Simulation summary

| Formula | System | Method | Remark | log10 of the relative uptake rate on W(110) versus Si3N4 at 150 °C | log10 of the relative uptake rate on W(110) versus Si3N4 at 250 °C | log10 of the relative uptake rate on W(110) versus Si3N4 at 350 °C |
|---|---|---|---|---|---|---|
| bare W(110) versus amorphous Si3N4 with surface densities of 4.3 nm⁻² NH2 and 4.3 nm⁻² NH | initial uptake of tris(dimethylamino)silane after the inhibitor (dimethylamino)trimethylsilane (100 Pa; a layer with a one-molecule gap in each cell wherever it stays), precursor supplied at 10 Pa | transition-state theory on rev-vdW-DF2//r2SCAN+rVV10 (no better than guessing on published processes) | this method missed its lab check on sticking probabilities; first steps on ideal surfaces, not a film's selectivity; one patch of a glass that a learned potential made; the reference surface relaxed to a lower form; the slab has a lower form; this approach missed its lab check on selectivity; uptake on W(110) is rough | 12.9 | 11.7 | 10.9 |